Calculated properties

At the PBEsol level, the band of the antisymmetric Si-O stretch of O bonded to two Si (one mode per cell) at the reacting site before the step O-SiMe3* + Sn(NMe2)4 → O-Sn(NMe2)3* + SiMe3(NMe2) (earlier: SiMe3(NMe2) binds at O-H and loses NMe2 as HNMe2) on α-cristobalite SiO2(101) with a single-silanol density of 4.9 nm⁻² (1.6 nm² supercell) (remark: not checked against measurements; rough, from few k-points) shows an infrared intensity (per cell, summed over both in-plane directions) of 15 km/mol.
According to HISS + transition-state theory with a kT/h prefactor, near-interfacial oxygen vacancy in the Al2O3/GaN(0001) system (2.9 Å into the amorphous Al2O3 from interface 2, the N face, (000-1), of GaN against Al2O3, total charge +1, reaction: H in the O vacancy → the vacancy + H on a nearby anion) (remark: one path at one site in one model; the products have a lower arrangement; not checked against measurements) has a log10 of the zero-point-corrected reverse rate per second (at 125 °C) of 6.9 and a log10 of the zero-point-corrected reverse rate per second (at 400 °C) of 9.6.
At the rev-vdW-DF2//r2SCAN+rVV10 level, the etch step (*Ge)(*Si)(*SiCl)GeCl + Cl(g) → (*Ge)(*SiCl)GeCl2 + *Si• (Cl• breaking the Ge-Si back bond, from the Ge side) on Si0.5Ge0.5(100)-(2×1) with one Cl per dimer atom (at a site where one Ge atom starts bonded to Cl at 2.16, Si at 2.41, Si at 2.47, Ge at 2.44 Å, 1.22 nm² cell) (remark: r2SCAN+rVV10 missed its lab check on barriers; its electronic state is in doubt; one random arrangement of the alloy; other bonds change too; semilocal DFT tends to lower or remove radicals' barriers; the saddle may be that of another motion) shows an activation barrier (from an intermediate) of 0.29 eV, a reverse barrier (from an intermediate) of 1.31 eV and an overall barrier (largest rise from any state to a later one) of 0.29 eV.
At the PBEsol on HSE06 geometries level, the Si(C)-Al(Si) associate in 4H-carborundum (4H polytype, charge 0, spin 1/2, on the quasi-cubic site of C and the quasi-cubic site of Si, about C3v symmetry, nucleus: C with 3 Si at 1.85 to 1.87 Å and 1 Al at 1.93 Å, 3.14 Å from the atom with the most spin, mean of 3 alike) shows an isotropic ¹³C hyperfine coupling a of 17.4 MHz, an axial ¹³C hyperfine coupling b (A∥ = a + 2b) of 5.83 MHz and a net spin on the atom (in its Voronoi cell) of 0.060 electrons.
According to binary-encounter-Bethe (BEB) theory on G0W0 levels//ωB97X-D3(BJ), gaseous ZrH2Cl (name: chlorodihydridozirconium) (remark: not checked against measurements; a structure keeps a stray imaginary mode) has a peak total electron-impact ionization cross section of 9.74 Å² and an electron energy at the peak of the ionization cross section of 63 eV.
At the HISS level, Si on Al's site near the interface of amorphous Al2O3 on amorphous InGaZn4O7 (0.5 Å into the amorphous Al2O3 from interface 1, at a site bonded to 5 O) (remark: one site in one model; shallow levels aren't counted) shows a stable charge across the gap of amorphous InGaZn4O7 of 1 e.
According to r2SCAN, an O atom (bonded to 2 In and 2 Ga; 3.99 Å from the defect) at an O vacancy with one H 2.9 Å away (charge -1; as H on metal; the missing O was bonded to 2 In, 1 Ga and 1 Zn; the metals nearest to the vacant site are Ga at 1.6 Å, In at 1.9 Å, Zn at 2.3 Å, In at 2.3 Å and Zn at 3.0 Å) in amorphous In-Ga-Zn oxide (In:Ga:Zn = 2:1:1) (remark: not checked against measurements; a learned potential made the glass; it may ionize in a larger cell; metals trap two of the electrons, and in HSE06 such forms are almost never as stable as charge +1; without the cell's charged background, about 0.2 eV higher per unit of positive charge; with the core hole its sign may differ) has an initial-state O 1s binding-energy shift (relative to its element's mean in the defect-free film) of 0.18 eV and an initial-state O 1s binding-energy shift (relative to the same atom without the defect) of 0.00 eV.
At the r2SCAN level, C on O's site in rutile SnO2 (space group P42/mnm) (net spin 0 μB at charge +4 and 1 μB at charge +3, in a metastable form at charge +4 and +3) (remark: it has rearranged away from the named sites; one charge is never the lowest (negative U); the same atoms are lower as another defect; from an extrapolated curve; such values missed their lab check) shows a relaxation energy (charge +3, from the geometry of charge +4) of 1.24 eV and a Huang Rhys factor (charge +3, from the geometry of charge +4) of 36.